Computed values

We ran ωB97M-V//ωB97X-D3(BJ) on the gas-phase abstraction Cu(P(CH3)3)(acac) + H → Cu(P(CH2)(CH3)2)(acac) + H2 (acac: acetylacetonate) and found that its ratio of the Eckart tunneling-corrected to the uncorrected rate constant for the highest TS at 100 °C is 5, its ratio of the Eckart tunneling-corrected to the uncorrected rate constant for the highest TS at 200 °C is 2.6, its ratio of the Eckart tunneling-corrected to the uncorrected rate constant for the highest TS at 300 °C is 1.9 and its ratio of the Eckart tunneling-corrected to the uncorrected rate constant for the highest TS at 400 °C is 1.6. We ran ωB97M-V//ωB97X-D3(BJ) on the homogeneous gas-phase protolytic reaction between VOCl$_3$ and CH$_3$OH producing VO(CH$_3$O)Cl$_2$ and HCl and found that its ratio of the Eckart tunneling-corrected to the uncorrected rate constant for the highest TS at 100 °C is 1.5, its ratio of the Eckart tunneling-corrected to the uncorrected rate constant for the highest TS at 200 °C is 1.3, its ratio of the Eckart tunneling-corrected to the uncorrected rate constant for the highest TS at 300 °C is 1.2 and its ratio of the Eckart tunneling-corrected to the uncorrected rate constant for the highest TS at 400 °C is 1.1.